caesium cyanide (space group Pmmn, No. 59); HSE06; calculated electronic band gap 6.48 eV
PtW3 (space group Pm-3n, No. 223), lattice parameters set to V3Pt values; PBEsol; K0 578 GPa
tetragonal calcium tungsten oxide, applied [110]–[001] shear of +2.25%; r2SCAN; median optical transition energy 8.804 eV; E_strained − E_unstrained 0.712 meV atom⁻¹; σ_shear 0.771 GPa
CrMoC2 (space group P-6m2); RPA@r2SCAN; formation enthalpy -0.04 eV atom⁻¹
Ga3P2As (space group Immm, No. 71); LDA; density of states N(E) averaged over approximately EF ± 0.2 eV 0.516 states/eV per atom
TiCaN2 (space group I41/amd, No. 141); r2SCAN; density of states N(E) averaged over approximately EF ± 0.2 eV 0.029 states/eV per atom
Ni2Mn (space group C2/m, No. 12), +2.25% strain applied along the [010] axis; r2SCAN; unit-cell edge length a 4.271 Å; unit cell dimension b 7.844 Å; lattice constant c 2.554 Å; density 8.304 g cm⁻³; ⟨dNN⟩ 2.489 Å; smallest first-neighbour distance of manganese 2.520 Å
AlFe4Co8Si3 (space group Pm-3m, No. 221), +3% biaxial strain parallel to (001); r2SCAN; total magnetic moment per atom 1.44 Bohr magnetons per atom